Computed values

| Formula | Symmetry | System | Functional | Remark | Result | experimental value |
|---|---|---|---|---|---|---|
| Nb2TaMo intermetallic | Fm-3m, no. 225 | - | DFT-HSE06 | - | near-Fermi-level density of states (DOS, window half-width ≈ 0.2 eV) 0.879 states/eV per atom; mean Fermi velocity ⟨vF⟩ 7.326 10⁵ m/s | - |
| V2MoSe4Te2 | P-6m2, no. 187 | - | mBEEF | - | near-Fermi-level density of states (DOS, window half-width ≈ 0.2 eV) 0.252 states/eV per atom; spin polarisation of the electronic states near the Fermi level 37.14 %; maximum atom-resolved spin moment 1.381 μB | - |
| La3Pt2CuIn3 intermetallic | P-62m, no. 189 | - | DFT-r2SCAN | - | E_f -0.92 eV/atom | - |
| indium gallium aluminum antimonide InGa2AlSb4 | Ama2, no. 40 | - | SevenNet-l3i5+D3(BJ) (machine-learned potential) | - | bulk modulus 42 GPa | - |
| Zr2Sn intermetallic | P4/nmm, no. 129 | at the lattice parameters of Zr2Ge | HSE12s | - | near-Fermi-level density of states (DOS, window half-width ≈ 0.2 eV) 0.524 states/eV per atom | - |
| Ag3GeS4 | Pmn21, no. 31 | - | PET-MAD-S 1.6 (machine-learned potential) | - | bulk modulus 49 GPa | - |
| KAgC2N2 | R-3m, no. 166 | - | TASK | - | calculated smallest direct gap 5.136 eV | - |
| tantalum platinum selenide TaPtSe4 | P-3m1, no. 164 | - | HSE06+D3(BJ) | - | near-Fermi-level density of states (DOS, window half-width ≈ 0.2 eV) 0.266 states/eV per atom | - |
| Ti2MoGe6 | C222 | -0.5% biaxial strain in the (001) plane | DFT-PBEsol | - | near-Fermi-level density of states (DOS, window half-width ≈ 0.2 eV) 0.332 states/eV per atom; total energy per atom referenced to zero strain 0.789 meV per atom; average of the two in-plane principal stresses (tension taken as positive) -1.713 GPa | - |
| CoNi2Cu3Al6 | Pm | +3% biaxial strain in the (001) plane | DFT-PBEsol | - | net spin moment 0.00 Bohr magnetons per atom | - |
| Sn3SiC | Ima2, no. 46 | - | AM05 | doubtful | near-Fermi-level density of states (DOS, window half-width ≈ 0.2 eV) 0.303 states/eV per atom | - |
| barium hafnium zirconium oxide Ba6HfZr3O14 | Amm2, no. 38 | - | M06 | - | calculated energy gap 5.62 eV | - |
| B2SbAs | Cm | Cm order with 56% unlike pairs | HSEsol | doubtful: it includes the strain energy of another functional's geometry | ΔE relative to the Cm ordered structure (44% unlike pairs) -11.61 meV per atom | - |
| HfZr5N6 | P-62m | on the lattice of HfZr5O6 | DFT-PBEsol | - | C33 473.5 GPa; C44 128.5 GPa; VRH Poisson's ratio 0.337; polycrystalline longitudinal sound velocity 6.667 km/s; shear sound speed (polycrystalline) 3.309 km/s; Debye temperature (elastic) 475.8 K | - |
| barium palladium arsenide BaPd2As2 | P4/mmm, no. 123 | under 3 GPa pressure | DFT (LDA) | doubtful: it includes the strain energy of another functional's geometry | enthalpy difference with respect to the I4/mmm structure 24.69 meV per atom | - |
| Mg3Zn3Se4Te2 | P3m1, no. 156 | - | r2SCANh | - | calculated energy gap 1.83 eV | - |
| 1T-VTe2 | P-3m1 | -3% biaxial strain in the (0001) plane | rev-vdW-DF2 | - | total energy per atom referenced to zero strain 9.785 meV per atom; average of the two in-plane principal stresses (tension taken as positive) -2.462 GPa | - |
| Lu2CCl2 | R-3m | at 2 GPa | B1WC | - | calculated smallest direct gap 1.938 eV | - |
| lithium calcium lutetium fluoride LiCaLuF6 | P3, no. 143 | - | DFT-r2SCAN | - | volume per atom 11.2 Å3/atom | - |
| YPdAu4 intermetallic | R3m, no. 160 | - | DFT-r2SCAN | - | near-Fermi-level density of states (DOS, window half-width ≈ 0.2 eV) 0.473 states/eV per atom | - |
| YZn2Ga6 intermetallic | P6/mmm, no. 191 | - | TM | doubtful: it includes the strain energy of another functional's geometry | E_f -0.12 eV/atom | - |
| L12 FePt3 | - | -1.6% (001) biaxial strain | DFT-r2SCAN | not the ground state | near-Fermi-level density of states (DOS, window half-width ≈ 0.2 eV) 0.579 states/eV per atom; mean Fermi velocity ⟨vF⟩ 4.908 10⁵ m/s; spin polarisation of the electronic states near the Fermi level -15.74 %; maximum atom-resolved spin moment 3.631 μB | unstrained FePt3 (Cu3Au type, Pm-3m): ordered moment 3.3 μB (for Fe, 0 K, saturation moment) |
| tin titanium selenide SnTiSe4 | C2/m, no. 12 | - | r2SCAN+rVV10 | - | near-Fermi-level density of states (DOS, window half-width ≈ 0.2 eV) 0.280 states/eV per atom | - |
| W2Mo2S2Te5Se | Cm, no. 8 | +1.5% (001) biaxial strain | HSE06+D3 | - | calculated energy gap 1.14 eV | - |
| ZrTi5AlAs2 | Amm2 | on the lattice of Hf5ZrAlAs2 | DFT-HSE06 | - | near-Fermi-level density of states (DOS, window half-width ≈ 0.2 eV) 0.257 states/eV per atom | - |
| Sc2VAsO8 | I-4, no. 82 | - | DFT-r2SCAN | - | volume per atom 10.4 Å3/atom | - |
| Cu4LiAl | C2/m | +2% uniaxial strain along [001] | HISS | doubtful: it relaxed to a cell whose proportions differ from the given one's by over 8% | volume per atom 12.6 Å3/atom | - |
| calcium copper arsenide CaCuAs | P-62m, no. 189 | - | SCAN | doubtful: it includes the strain energy of another functional's geometry | structural energy difference relative to the P63/mmc form 105.2 meV per atom | - |
| Fe2Co3In | C2/m | - | DFT (LDA) | - | calculated energy gap 0.00 eV | - |
| Li5AgCu | Imm2 | - | DFT-HSE06 | doubtful: it relaxed to a cell whose proportions differ from the given one's by over 8% | E_f -0.05 eV/atom | - |
| Ni3Cu2Zn3 intermetallic | Immm, no. 71 | +1.5% (001) biaxial strain | DFT-r2SCAN | - | distance from Ni to its farthest first-shell neighbor 2.945 Å; ε⊥ (normal to the (001) plane) -0.972 % | - |
| Mg2SnSiN4 | I-42m | - | DSH | - | calculated smallest direct gap 3.769 eV; median ħω of optical transitions 9.378 eV | - |